Simulation summary

Ge2Te3 (R-3c) was studied in HSEsol, where its net magnetic moment μ equals 0.0 μ_B/atom.
Cd3(PO4)2 (P21/c) was studied in r²SCAN+rVV10, where its net magnetic moment μ equals 0.0 μ_B/atom.